SnInMg14 in P4/mmm, Cd_Mg defect (site 2 of 5), 1 out of 28 | HSE06 hybrid DFT | substitution energy: -0.29 eV
Ti5GeSi2 in Fmmm, Sn_Si defect, 1 out of 8 | GGA-PBEsol | density of states within about 0.4 eV of the Fermi level: 0.989 states/eV per atom
ScO2 (scandium dioxide) in C2/m, (010)-oriented surface, thickness t = 8.4 Å | HSE06 hybrid DFT | mean distance to the nearest neighbour: 1.838 Å | distance between the film's outermost nuclei: 6.843 Å | shortest distance between two atoms: 1.416 Å
AlPd3 in P4/mbm, V_Al^0 defect, 32-atom simulation cell | HSE06 hybrid DFT | density of states within about 0.4 eV of the Fermi level: 0.420 states/eV per atom
NiFe7 in R-3m, V_Fe^0 defect (site 2 of 4), 32-atom simulation cell | GGA-PBEsol | density of states within about 0.4 eV of the Fermi level: 1.039 states/eV per atom | spin polarisation near the Fermi level: -12.10 % | net spin moment of the cell: 68.05 μB | largest spin moment on one atom: 2.712 μB
Nb3Ta2HfN6 in P-6m2, Ti_Ta defect, 1 out of 8 | r2SCAN+D3(BJ) | substitution energy: -1.21 eV
tetragonal SrHfO3 in I4/mcm, Mo substituting for Sr, 1 in 8 | HSE06 hybrid DFT | net spin moment of the cell: 4 μB | largest spin moment on one atom: 3.287 μB
NiNa2RbO2 in I4/mmm, (100)-oriented surface, thickness t = 9.3 Å | r2SCAN+rVV10 (remark: doubtful: it includes the strain energy of another functional's geometry) | surface energy: 0.41 J/m2